We ran r²SCAN on the (10-11) surface of AlB2-type ScB2 [P6/mmm] and found that its meta-GGA (r2SCAN) adsorption energy for *O is -2.82 eV.

When a (111)-oriented L12 InZr3 surface is calculated with RPBE, the hydrogen adsorption energy calculated with the RPBE functional is -1.11 eV.

When tetragonal Ni2Li2C [P4/mmm] is calculated with r2SCAN+rVV10, the mass density is 4.37 g/cm³, the signed distance to the hull of all other phases (positive above) is 41 meV per atom, the cohesion energy is 4.19 eV/atom and the DOS at the Fermi level is 0.37 per eV per atom.

We ran r2SCAN+U, scaled to measurement on tetragonal Bi2CaS2F4 [I4/mmm] and found that its photoluminescence (PL) emission energy of divalent manganese from r2SCAN with a Hubbard U correction is 2.32 eV.

We ran HSE on tetragonal ZnCdMg2S4 [I-42m] and found that its volume is 23 Å^3/atom.

We ran r²SCAN on a (0001)-oriented rhombohedral Fe7Th2 surface (remark: on (0001), nearest to Fe) and found that its r2SCAN E_act for H2O_ads dissociation is 0.20 eV, its dissociative chemisorption energy of H2O with fragments on neighbouring sites at the r²SCAN level is -2.03 eV and its transition-state (TS) energy for H2O splitting at the r2SCAN level is -0.508 eV.

When a (111)-oriented cubic PdLi3 surface [Fm-3m] is calculated with RPA, on RPBE's structures, the RPA adsorption energy of H is -0.57 eV, the RPA adsorption energy of CO is -0.89 eV and the E_ads(H) − E_ads(CO) (RPA) is 0.32 eV.

We ran HSE on Sc2Se2S [C2/m] and found that its theoretical direct band gap is 2.37 eV and its theoretical band gap in the presence of spin-orbit coupling is 1.41 eV.